| formula | space group | system | theory | remark | result |
|---|---|---|---|---|---|
| gas-phase reaction MoO2Cl2 + HF → MoO2FCl + HCl | - | - | ωB97M-V//PBE0-D3(BJ) | not checked against measurements | reaction enthalpy change, ΔH<sub>rxn</sub> (298 K) -1.2 kJ mol⁻¹; Gibbs energy change on reaction at 298 K and 1 bar -4 kJ mol⁻¹; Gibbs energy change on reaction at 500 K and 1 bar -5 kJ mol⁻¹; Gibbs energy change on reaction at 700 K and 1 bar -7 kJ mol⁻¹ |
| reaction Rh(EtCp)(CO)2(g) + 41/2 H2O2(g) → Rh(s) + 9 CO2(g) + 25 H2O(g) | - | - | RPBE//rev-vdW-DF2 | this method missed its lab check, putting depositions too far uphill | ΔE<sub>elec</sub> of reaction -65.48 eV; reaction free energy at 200 °C with each gas at 1 bar -73.73 eV; reaction free energy at 300 °C with each gas at 1 bar -75.36 eV; reaction free energy at 400 °C with each gas at 1 bar -76.94 eV |
| TiO<sub>2</sub>(101) (anatase, clean surface) | - | ordered monolayer of the sulfonic acid C4H10O3S (R-SO3H → RSO3* + H*, R = butyl, H* on a surface anion), coverage 5.17 molecules nm⁻², 2 per surface cell | rev-vdW-DF2 | this kind of calculation missed its lab check; such changes were mostly too negative | coating-induced vacuum level shift without band bending -0.91 eV |
| TaSi<sub>2</sub> | P6<sub>2</sub>22, No. 180 | sodium substitutional on tantalum | r2SCAN meta-GGA | not checked against measurements | solution energy of Na relative to bulk Na and bulk Ta 3.94 eV |
| Si | Fd-3m, No. 227 | boron interstitial at the 90° Shockley partial, Burgers vector 1/6⟨112⟩, line along ⟨110⟩, glide plane (111), core structure: glide set, with the double-period reconstruction, one defect per 15.4 Å of line | dielectric-dependent r²SCAN hybrid on r²SCAN geometries | the same calculation in r2SCAN missed its lab check; the core shifts or is rebuilt, so it depends on the defects' spacing | segregation energy from the bulk (charge state +1) to the dislocation core (charge state 0), Fermi level at mid-gap, sign chosen so that positive means attraction 2.11 eV |
| GaN | - | chromium substitutional on gallium, spin state with total moment 3 μB for defect charge 0 and 4 μB for defect charge -1 | HISS | - | mass-weighted structural difference ΔQ = (Σ m<sub>i</sub> ΔR_i²)^½ between charge states 0 and -1 1.29 amu^½ Å; ΔR<sub>max</sub> between charge states 0 and -1 0.16 angstrom |
| [Ga(NH<sub>3</sub>)<sub>2</sub>(H<sub>2</sub>O)<sub>4</sub>]³⁺ complex in water | - | singlet state, octahedral geometry | ωB97M-V/SMD//B3LYP-D4 with no outer waters | - | HOMO energy -12.607 eV; LUMO energy level (E<sub>LUMO</sub>, potentially a diffuse state) 0.121 eV; Gibbs energy of solvation in a continuum solvent -1925.1 kJ mol⁻¹; electric dipole moment μ (centre-of-mass origin) 3.95 D |
| bare (-111) surface of monoclinic HfO<sub>2</sub> | - | F atom (in F3Si; bonded to Si, and to Hf of the surface) of reacted SiF4 (split into F3Si (on Hf and O) and F (on Hf)), surface coverage 0.76 nm⁻² | HSE06 ΔSCF on r²SCAN+rVV10 geometries | not checked against measurements; other products may be lower | F 1s XPS chemical shift referenced to the F atom bonded to Si in the free SiF<sub>4</sub> molecule -1.55 eV |
| amorphous Al3O3N | - | one H2 molecule, at one cell's bottleneck, in a ring of 5 Al, 2 N and 3 O atoms, centred 1.67 Å from the nearest atom of the undisturbed glass, closest contact H to O 1.71 Å | transition-state theory on r²SCAN+rVV10 | not checked against measurements; a learned potential made the glass; bonds of the glass change; for the intact gas, which may also react with the glass; uncertain by an order of magnitude or more; a real film may be far more permeable | base-10 logarithm of the gas permeability of that cell in mol/(m·s·Pa) at 25 °C in the dilute limit -53.7; base-10 logarithm of the gas permeability of that cell in mol/(m·s·Pa) at 200 °C in the dilute limit -39.0; base-10 logarithm of the gas permeability of that cell in mol/(m·s·Pa) at 400 °C in the dilute limit -31.5 |
| gas-phase reaction Ru(cymene)(chd) → Ru(chd) + cymene | - | chd: 1,3-cyclohexadiene, cymene: p-cymene | optB88-vdW//PBE0-D3(BJ) | not checked against measurements | molar enthalpy of reaction at 298 K 304.6 kJ mol⁻¹ |
| a Si dangling bond (backed by two N and one O) near the interface of SiO2 on Si3N4 | - | 0.7 Å into the amorphous Si3N4 from interface 2 | HISS | one site in one model; its depth differs with its charge; the same calculation in HSE06 missed its lab check | effective U for charge state 0 0.63 eV |
| the aqueous cleavage of the Ge-Si bond of Ge(SiH3)(OH)2-SiH3 (a cluster model of SiGe) by HF | - | 3 further explicit waters, etchant at 1 mol/L, an alternative to the lowest path found, direct path with no adduct | PBE0-D3(BJ)/SMD//B3LYP-D4 | this method missed its lab check; ωB97M-V's barriers for Ge and SiGe are far above those from measured etch rates | Gibbs free energy of activation ΔG‡ at 25 °C for the greatest climb from the reactants or any previously reached minimum 148.3 kJ mol⁻¹ |
| disordered RuO2 layer on Ru(0001), with 3.8 OH per nm² (a model of ruthenium's native oxide) | - | reaction O-H* + RuO4 → O* and (RuO4·H)*, 1.57 nm² cell, gas at 10 Pa | transition-state theory on optB88-vdW//r²SCAN+rVV10 | r2SCAN+rVV10 missed its lab check on sticking probabilities; a structure isn't fully relaxed; includes a rearrangement of the surface; its electronic state is in doubt; one patch of a glass that a learned potential made; other bonds change too; the product can fall back, so it assumes a further step that takes 1 s; with estimated vibrations | log10 of the net rate per site in s⁻¹ at 150 °C, for this reaction in the absence of competing ones -10.0; log10 of the net rate per site in s⁻¹ at 250 °C, for this reaction in the absence of competing ones -8.2; log10 of the net rate per site in s⁻¹ at 350 °C, for this reaction in the absence of competing ones -7.2; log10 of the net rate per site in s⁻¹ at 450 °C, for this reaction in the absence of competing ones -7.9 |
| GaAs | F-43m, No. 216 | Si_As at the Ga core of the 30° Shockley partial dislocation, Burgers vector 1/6⟨112⟩, line along ⟨110⟩, glide plane (111), core structure: glide set, with its core atoms paired along the line, one defect per 16.0 Å of line | HSE06 on r²SCAN geometries | not checked against measurements | equilibrium charge state q at the dislocation core for E<sub>F</sub> = E<sub>VBM</sub> + E<sub>g</sub>/2 1 e; most stable charge state in the bulk with the Fermi level at mid-gap -1 e |
| a shorted capacitor of tetragonal (P4mm) BaTiO3 (001) between NiO2-ended LaNiO3(001) electrodes | - | 17 cation planes thick, ending in BaO, cubic perovskite LaNiO3 strained to fit the film, abrupt single-domain model | PBEsol with a finer k-mesh on r²SCAN+rVV10 geometries | the same calculation in r2SCAN+rVV10 missed its lab check; sensitive to spin; a band edge is near the Fermi level in r2SCAN+rVV10, so carriers may spill into the film; includes any change in the interface's bonding | n-type Schottky barrier for P away from the electrode relative to P toward it 0.57 eV |
| vacancy-compensated Gd-doped Hf<sub>0.5</sub>Zr<sub>0.5</sub>O<sub>2</sub> in the antipolar Pbca structure, 6.25% Gd on cation sites, 1.56% V_O on O sites | - | epitaxially strained to the (001) plane of the polar phase at +1% biaxial strain, in its own lowest-energy orientation, single Hf<sub>15</sub>Zr<sub>15</sub>Gd<sub>2</sub>O<sub>63</sub> SQS | r²SCAN+rVV10 | not checked against measurements | min(a<sub>pc</sub>, b<sub>pc</sub>, c<sub>pc</sub>) 4.999 angstrom; second-longest pseudocubic lattice parameter 5.108 angstrom; long-axis lattice parameter of the pseudocubic cell 5.321 angstrom |